DFT results

We ran DFT (PBEsol) on a (100)-oriented surface of tetragonal PdF<sub>4</sub> (palladium tetrafluoride) [I4<sub>1</sub>md, tetragonal] (thickness t = 6.6 Å) and found that its E<sub>surf</sub> is 0.61 J/m2. When a (001) slab of YN (yttrium nitride) (roughly 12 Å in thickness, outermost Y sites occupied by Lu) is calculated with DFT-LDA, the average nearest-neighbor distance is 2.296 Å, the vertical height h between the lowest and highest atoms is 9.379 Å and the nearest-neighbour distance from a substitution site to the rest of the slab is 2.253 Å. We ran DFT (PBEsol) on monoclinic ordered BeZn<sub>0.5</sub>Cd<sub>0.5</sub>O<sub>2</sub> [Pm, monoclinic] and found that its ρ<sub>calc</sub> is 5.501 g/cc, its average nearest-neighbor distance is 1.748 Å, its unit cell dimension a is 4.714 Å, its b is 2.937 Å, its c lattice constant is 5.664 Å and its conventional unit cell angle β is 90.74 °. We ran DFT (PBEsol) on a (010)-oriented surface of orthorhombic LiTaO<sub>3</sub> (lithium tantalate) [Cmcm, orthorhombic] (thickness t = 3.8 Å) and found that its WF is 5.54 eV. When a (001)-oriented surface of ferruccite (sodium tetrafluoroborate) [Cmcm, orthorhombic] (thickness t = 3.4 Å) is calculated with HSE06@PBE, the computed lowest direct band-gap energy E<sub>dir</sub> is 9.919 eV. When the point defect V<sub>Mn</sub><sup>0</sup> in cubic AuMnSn [F-43m, cubic] (24-atom supercell) is calculated with DFT (PBE), the density of electronic states g(E) within roughly 0.4 eV on either side of the Fermi level is 0.399 states/eV per atom, the DOS spin polarization near E<sub>F</sub> is 1.31 %, the total magnetization of the cell is 27.37 μB and the largest on-site spin moment is 3.974 μB. When orthorhombic TaW(100) [Cmmm, orthorhombic] (thickness t = 9.6 Å) is calculated with DFT (PBEsol), the E<sub>surf</sub> is 3.80 J/m2. We ran DFT (PBE) on a neutral Li-on-Nb antisite in ferroelectric LiNbO3 [R3c] (40-atom cell) and found that its total magnetization of the cell is 4 μB and its largest on-site spin moment is 0.755 μB. We ran DFT (PBE) on trigonal InN<sub>3</sub>Sc<sub>2</sub>(11-20) [P3m1, trigonal] (thickness t = 5.2 Å) (remark: doubtful: it includes the strain energy of another functional's geometry) and found that its E<sub>surf</sub> is 1.57 J/m2. When the point defect Li<sub>Ni</sub> (next to 3 Au, 1 Cu, 6 Ni and 4 Sn) in rhombohedral AuCuNi<sub>4</sub>Sn<sub>2</sub> [R-3m, rhombohedral] (sublattice concentration 1/16) is calculated with DFT (PBEsol), the unit cell dimension a is 4.240 Å, the c lattice constant is 20.96 Å, the average of the 14 shortest interatomic distances from the doping site is 2.803 Å and the per-atom volume change ΔV/V<sub>0</sub> is 0.431 %. When an atomically thin sheet of monoclinic ordered Hf<sub>0.5</sub>Zr<sub>0.5</sub>Se<sub>2</sub> [C2/m, monoclinic] (2-layer-thick film) is calculated with r2SCAN+D3(BJ), the ionisation energy is 5.92 eV. When trigonal C<sub>6</sub>Ge<sub>5</sub>Si(10-10) [P31m, trigonal] (thickness t = 14.3 Å) is calculated with PET-OMat-S (machine-learned potential), the E<sub>surf</sub> is 1.08 J/m2.